Q: What does HSE06 give for La2Au4InGa3 in P-4m2?
A: The density of states within about 0.4 eV of the Fermi energy is 0.416 states/eV per atom.

Task: estimate the rVV10 result for aluminum monotelluride in C2/m (remark: doubtful: it relaxed to a cell whose proportions differ from the given one's by over 8%).
Answer: isotropic shear modulus μ (Hill approximation) 14.76 GPa, E_VRH 37.25 GPa and VRH Poisson's ratio 0.262

Task: estimate the LDA result for a (101)-oriented surface of V5Cr4Zn in P4/mmm (5.7 Å slab).
Answer: work function φ 3.90 eV

Q: What does PBEsol give for aluminum incorporated on the gallium sublattice (site 2 of 2) in Sc5Ga3 in C2/m (site fraction 1/12)?
A: The a-axis length is 8.006 Å, the length of lattice vector b is 13.88 Å, the lattice constant c is 5.860 Å, the mean dopant-site bond length (CN = 9) is 2.909 Å and the ΔV/V (per-atom volumes) is 0.403 %.

Task: estimate the LDA result for P substituting for Sb (site 2 of 3) in SbTe in P-3m1 (1 in 24) (remark: doubtful: it includes the strain energy of another functional's geometry).
Answer: substitution energy 0.88 eV

Q: What does r2SCAN give for a neutral Si interstitial in Zr2IrPt3Si4 in P-4m2 (40-atom cell)?
A: The density of states within about 0.4 eV of the Fermi energy is 0.261 states/eV per atom.

Task: estimate the AM05 result for cadmium incorporated on the indium sublattice (site 2 of 3) in Ag3CuIn4Te8 in P-4 (site fraction 1/8) (remark: doubtful: it includes the strain energy of another functional's geometry).
Answer: substitution energy 0.26 eV

Q: What does HSE06 give for Rb substituting for Na in NaMgLaWO6 in C2/m (1 in 4)?
A: The theoretical largest eigenvalue gap in the neighborhood of the Fermi level is 4.579 eV and the theoretical occupied-unoccupied gap is 4.579 eV.

Task: estimate the HSE06 result for cadmium incorporated on the gallium sublattice in ZrAuGa2 in P4/mmm (site fraction 1/16) (remark: doubtful).
Answer: substitution energy 0.66 eV

Q: What does GAM give for a (10-10)-oriented surface of LaNiIn in P-62m (19.2 Å slab) (remark: doubtful: it includes the strain energy of another functional's geometry)?
A: The E_surf is 1.09 J m⁻².

Task: estimate the SOGGA11 result for a neutral La vacancy in La2Pd6Zn in P-3m1 (27-atom cell, from the pure elements) (remark: doubtful: it includes the strain energy of another functional's geometry).
Answer: ΔE_f 4.78 eV

Task: estimate the r2SCAN result for a (11-20)-oriented surface of SrPb2Te3 in P-3m1 (6.9 Å slab).
Answer: E_surf 0.55 J m⁻²

Task: estimate the HSE06 result for a (010)-oriented surface of HgZn4Te5 in Imm2 (10.9 Å slab).
Answer: theoretical band gap 1.91 eV

Task: estimate the PBEsol+D3(BJ) result for barium sulfate in Pnma (remark: doubtful: it includes the strain energy of another functional's geometry).
Answer: formation energy -2.45 eV/atom
In the lab, it shows a formation enthalpy of -1473.2 kJ/mol (298 K).

Task: estimate the PBEsol result for a (001)-oriented surface of Tl2HgBr4 in C2/m (22.2 Å slab).
Answer: E_surf 0.06 J m⁻²

Task: estimate the PBEsol result for Zn substituting for Ga (8-fold site) in La2Pt4PdGa3 in C222 (1 in 9).
Answer: density of states within about 0.4 eV of the Fermi energy 0.470 states/eV per atom